DFT results

borosilicate glass (4 B : 15 Si) with a single Zn interstitial, total charge +2, E_F halfway between the band edges, sample mean over cells with the metal at each cell's lowest-energy site by PBEsol on r2SCAN geometries (remark: not checked against measurements; the glass is a bond-switching model) -> E_sol (ref. bulk Zn) 3.27 eV, solution energy relative to a free Zn atom 1.69 eV
ZrB2 (P6/mmm), interstitial Al by r2SCAN meta-GGA (remark: not checked against measurements; may not be converged with the cell's size; it pushes an atom of B off its site) -> dissolution energy of Al, referenced to bulk Al 8.09 eV
one excess Al atom in hydrogenated a-SiCN at 39 at.% H, net charge 0, mean of per-cell minimum-energy sites by HSE06 on r2SCAN geometries (remark: not checked against measurements; the glass is a bond-switching model; charge or spin leaves the guest in some cells) -> solution energy relative to a free Al atom -2.53 eV
an extra Zn atom in hydrogenated amorphous carbon (a-C:H) with 36% H, charge 0, mean over cells' lowest sites by HSE06 on r2SCAN geometries (remark: not checked against measurements; the glass is a bond-switching model; the glass settled further in some cells) -> solution energy relative to a free Zn atom 0.76 eV
WSi2 (I4/mmm), Mg on W's site by r2SCAN meta-GGA (remark: not checked against measurements; may not be converged with the cell's size) -> dissolution energy of Mg with elemental bulk Mg and W as reference states 3.13 eV
phosphosilicate glass with one P to eight Si (modelled as Si32P4O74), one triplet O2 molecule, at one cell's lowest site, centred 3.27 Å from the nearest atom of the undisturbed glass, closest contact O to O 3.20 Å by rev-vdW-DF2 on r2SCAN+rVV10 geometries (remark: not checked against measurements; the glass is a bond-switching model; the search can miss sites where the gas takes an electron or reacts) -> insertion energy (from the gas phase, negative when bound) -0.27 eV
interstitial Al in amorphous AlN, total charge +3, E_F halfway between the band edges, sample mean over cells with the metal at each cell's lowest-energy site by r2SCAN+rVV10 on r2SCAN geometries (remark: not checked against measurements; a learned potential made the glass) -> E_sol (ref. bulk Al) 0.14 eV, solution energy relative to a free Al atom -3.60 eV
Ti2N (P42/mnm), Au on N's site, rich limits set by the pure elements or spontaneous vacancies, ignoring other compounds by RPBE on r2SCAN geometries (remark: not checked against measurements) -> heat of solution of bulk gold at the Ti-rich limit 3.76 eV, heat of solution of bulk gold at the N-rich limit 7.31 eV
amorphous sp²-bonded BN, one H2 molecule, at one cell's lowest site, centred 2.99 Å from the nearest atom of the undisturbed glass, closest contact H to N 2.99 Å by r2SCAN+rVV10 (remark: not checked against measurements; the glass is a bond-switching model; for the intact gas, which may also react with the glass) -> insertion energy (from the gas phase, negative when bound) -0.18 eV, change in zero-point energy on dissolution 0.06 eV
iridium (Fm-3m), I trapped at a vacancy, I coordinated by 12 Ir, vacancy formation energy included, I from HI releasing H2 by RPBE on rescaled r2SCAN geometries (remark: not checked against measurements) -> E_sol (no ZPE) 4.75 eV, zero-point-corrected dissolution energy (zero-point term from r²SCAN) 4.77 eV
densified amorphous SiO2, one Ar atom, at one cell's lowest site, centred 2.98 Å from the nearest atom of the undisturbed glass, closest contact Ar to O 3.06 Å by r2SCAN on r2SCAN+rVV10 geometries (remark: not checked against measurements; the glass is a bond-switching model) -> insertion energy (from the gas phase, negative when bound) -0.01 eV
ditantalum carbide (P-3m1), copper on the carbon site (Cu_C), rich limits from the elemental reference phases or the onset of spontaneous vacancy formation, neglecting secondary compound phases by optB86b-vdW on r2SCAN geometries (remark: not checked against measurements) -> heat of solution of bulk copper at the Ta-rich limit 3.80 eV, heat of solution of bulk copper at the C-rich limit 5.79 eV
ditungsten nitride (I41/amd), tantalum on the tungsten site (Ta_W) by RPBE on r2SCAN geometries (remark: not checked against measurements; the host's order may not be its lowest) -> dissolution energy of Ta with elemental bulk Ta and W as reference states -1.42 eV
copper dialuminide (I4/mcm), Br trapped at a vacancy of Al, Br uptake from HBr with H2 evolution, at a site bordered by 6 Al and 4 Cu, counting the cost of creating the vacancy by moving one Al to its elemental phase by PBEsol on rescaled r2SCAN geometries (remark: not checked against measurements) -> E_sol (no ZPE) 2.22 eV, zero-point-corrected dissolution energy (zero-point term from r²SCAN) 2.21 eV
RhAl (Pm-3m), interstitial O, most stable site, O next to 2 Al, O taken from H2O with release of H2 by r2SCAN+rVV10 on rescaled r2SCAN geometries (remark: not checked against measurements) -> E_sol (no ZPE) 2.76 eV, zero-point-corrected dissolution energy (zero-point term from r²SCAN) 2.54 eV
TaSi2 (P6222), interstitial Co by r2SCAN meta-GGA (remark: not checked against measurements) -> dissolution energy of Co, referenced to bulk Co 1.30 eV
nickel monosilicide (Pnma), manganese in an interstitial position (Mn_i) by r2SCAN meta-GGA (remark: not checked against measurements; it pushes an atom of Ni off its site) -> dissolution energy of Mn, referenced to bulk Mn 1.35 eV
OSG network (SiCOH) of composition Si27C18O45H54 with 1.5 silicon atoms per CH3 group, one Ne atom, min.-energy site, 1 cell, d(center–nearest atom) = 3.18 Å in pristine glass, min. contact d(Ne···H) = 3.13 Å by PBE0-D3(BJ) on r2SCAN+rVV10 geometries (remark: not checked against measurements; the glass is a bond-switching model) -> insertion energy (from the gas phase, negative when bound) -0.09 eV
elemental ruthenium (P63/mmc), phosphorus in an interstitial position (P_i), energetically preferred site, P with 6 neighboring Ru, referenced to P2 gas by r2SCAN meta-GGA (remark: not checked against measurements; the small cell strains the interstitial, raising its energy) -> E_sol (no ZPE) 2.40 eV, zero-point-corrected energy of solution ΔE_sol 2.47 eV
Mo2N (I41/amd), Ag on Mo's site by RPBE on r2SCAN geometries (remark: not checked against measurements; the host's order may not be its lowest; the perfect host can distort, which makes this less sure; the ideal crystal is unstable in this method; may not be converged with the cell's size) -> dissolution energy of Ag with elemental bulk Ag and Mo as reference states 1.40 eV
interstitial K in amorphous La2O3, total charge +1, E_F halfway between the band edges, sample mean over cells with the metal at each cell's lowest-energy site by PBEsol on r2SCAN geometries (remark: not checked against measurements; a learned potential made the glass; the glass settled further in some cells) -> E_sol (ref. bulk K) -1.20 eV, solution energy relative to a free K atom -2.13 eV
tantalum heminitride (P-31m), ruthenium on the nitrogen site (Ru_N), most stable of the symmetry-inequivalent sites by optB86b-vdW on r2SCAN geometries (remark: not checked against measurements) -> E_sol(Ru) vs. bulk Ru and N2 7.43 eV
Al3Sc (Pm-3m), Zn on Sc's site, rich limits set by the pure elements or spontaneous vacancies, ignoring other compounds by RPBE on r2SCAN geometries (remark: not checked against measurements) -> heat of solution of bulk zinc at the Al-rich limit 0.75 eV, heat of solution of bulk zinc at the Sc-rich limit 2.50 eV
ruthenium monoaluminide (Pm-3m), zinc on the aluminum site (Zn_Al), rich limits from the elemental reference phases or the onset of spontaneous vacancy formation, neglecting secondary compound phases by RPBE on r2SCAN geometries (remark: not checked against measurements) -> heat of solution of bulk zinc at the Ru-rich limit 0.39 eV, heat of solution of bulk zinc at the Al-rich limit 1.66 eV
ruthenium monosilicide (Pm-3m), B trapped at a vacancy of Si, B coordinated by 4 Ru and 1 Si, vacancy formation energy included, B referenced to α-rhombohedral boron and removed Si to elemental Si by PBEsol on rescaled r2SCAN geometries (remark: not checked against measurements) -> E_sol (no ZPE) 1.90 eV
titanium trialuminide (I4/mmm), sodium on the titanium site (Na_Ti) by optB86b-vdW on r2SCAN geometries (remark: not checked against measurements) -> dissolution energy of Na with elemental bulk Na and Ti as reference states 2.75 eV
elemental rhodium (Fm-3m), Cl trapped at a vacancy, vacancy creation plus Cl insertion from a Cl2 gas reservoir, Cl–Rh coordination number 12 by r2SCAN meta-GGA (remark: not checked against measurements) -> E_sol (no ZPE) 2.71 eV, zero-point-corrected energy of solution ΔE_sol 2.72 eV
amorphous silicon oxycarbide with 9% C and no H (modelled as Si42C10O64), one triplet O2 molecule, at one cell's lowest site, centred 3.1 Å from the nearest atom of the undisturbed glass, closest contact O to O 3.02 Å by rev-vdW-DF2 on r2SCAN+rVV10 geometries (remark: not checked against measurements; the glass is a bond-switching model; the search can miss sites where the gas takes an electron or reacts) -> insertion energy (from the gas phase, negative when bound) -0.24 eV
TiAl (P4/mmm), C trapped at a vacancy of Al, C next to 4 Ti and 1 Al, including the vacancy's formation, C taken from CH4 with release of H2, removed Al referred to the pure element by RPBE on rescaled r2SCAN geometries (remark: not checked against measurements; run without spin, though r2SCAN would give the crystal moments) -> E_sol (no ZPE) 3.30 eV, zero-point-corrected dissolution energy (zero-point term from r²SCAN) 2.76 eV
gold dialuminide (Fm-3m), oxygen in an interstitial position (O_i), most favorable site, O 2-fold coordinated to Al, μ_O referenced to H2O consumed and H2 formed by r2SCAN meta-GGA (remark: not checked against measurements) -> E_sol (no ZPE) 0.63 eV, zero-point-corrected energy of solution ΔE_sol 0.40 eV
titanium(III) nitride (Fm-3m), F trapped at a vacancy of N, F with 6 Ti and 12 N neighbors, including N vacancy formation, chemical potentials from gaseous F2 for F and the pure element for N by PBEsol on rescaled r2SCAN geometries (remark: not checked against measurements) -> E_sol (no ZPE) -0.13 eV, zero-point-corrected dissolution energy (zero-point term from r²SCAN) -0.11 eV
interstitial Cu in amorphous Ti42Si8N50, atom relaxed after insertion at the largest voids, unweighted mean over sites by r2SCAN meta-GGA (remark: not checked against measurements; a learned potential made the glass) -> E_sol (ref. bulk Cu) 0.69 eV